Computed values

We ran MS-PBEl on TiNbMo2 in Fm-3m (remark: doubtful: it includes the strain energy of another functional's geometry) and found that its E_f is -0.1 eV atom⁻¹. We ran LDA on SnSi₈C in R3m (remark: doubtful: it includes the strain energy of another functional's geometry) and found that its E_f is 0.3 eV atom⁻¹. We ran PBEsol on Sc₃Co₂Zn in P4/mmm and found that its E_f is -0.4 eV atom⁻¹. When Mg₄Rh₅Ge in P4/mmm is calculated with r2SCAN, the E_f is -0.5 eV atom⁻¹. When SrAl in P6₃/mmc is calculated with LDA (remark: doubtful: it includes the strain energy of another functional's geometry), the E_f is -0.2 eV atom⁻¹. When V3Rh7 in C2/m is calculated with SevenNet-l3i5 (machine-learned potential) (remark: doubtful: it relaxed to a cell whose proportions differ from the given one's by over 8%), the E_f is -0.4 eV atom⁻¹. When RbYTl2I6 in R3 is calculated with PBEsol, the E_f is -1.3 eV atom⁻¹. We ran optB88-vdW on Sc₆As₂S in C2/m and found that its E_f is -1.2 eV atom⁻¹. We ran LDA on CsHSe in P2₁/m (remark: doubtful: it includes the strain energy of another functional's geometry) and found that its E_f is -0.7 eV atom⁻¹. In the lab, CsHSe (Pm-3m) shows a formation enthalpy of -36.7 kcal/mol (298 K). We ran PBEsol on In4SbP3 in P-43m and found that its E_f is -0.1 eV atom⁻¹. When a free-standing 2D crystal of La₂SnI₂ in P3̄m1 (1 layer) is calculated with PET-OMat-S+D3(BJ) (machine-learned potential), the E_f is -1.3 eV atom⁻¹. When V₂MnSn₃Si₃ in C2 is calculated with r2SCAN (remark: doubtful: it includes the strain energy of another functional's geometry), the E_f is 0.2 eV atom⁻¹. We ran r2SCAN+rVV10 on ordered Hf₀.₅Ti₀.₅Rh₃In₂ in Amm2 (remark: doubtful: it includes the strain energy of another functional's geometry) and found that its E_f is -0.7 eV atom⁻¹. We ran HSE06 on NaAu3TiTe4 in P-43m and found that its E_f is -0.5 eV atom⁻¹. We ran AM05 on Hf₂ZrNi₄Ge₂Si₂ in Imm2 (remark: doubtful: it includes the strain energy of another functional's geometry) and found that its E_f is -0.9 eV atom⁻¹. We ran HSE06 on Ti₆GaC in R3̄ (remark: doubtful: it includes the strain energy of another functional's geometry) and found that its E_f is -0.4 eV atom⁻¹. When CdHgSSe in P3m1 is calculated with r2SCAN, the E_f is -0.5 eV atom⁻¹. We ran PBEsol on Cu2ZnSiS3Te in Cm and found that its E_f is -0.4 eV atom⁻¹. We ran r2SCAN+rVV10 on Sn₂Te₃ in Pnma and found that its E_f is -0.2 eV atom⁻¹. When a free-standing 2D crystal of CrSb₃S₈ in R3̄m (1 layer) is calculated with MS0 (remark: doubtful: it includes the strain energy of another functional's geometry), the E_f is -0.3 eV atom⁻¹. We ran SevenNet-0 (machine-learned potential) on Ca₂PdPt₅Al₄ in Cmmm and found that its E_f is -1.0 eV atom⁻¹. When Sc₃Hf in Pmmn is calculated with OFR2, the E_f is 0.0 eV atom⁻¹. When PtPdCu₂ in Fm3̄m is calculated with LDA (remark: doubtful: it includes the strain energy of another functional's geometry), the E_f is -0.1 eV atom⁻¹. When Ag₇CuAu in Cm is calculated with HSE06, the E_f is 0.0 eV atom⁻¹.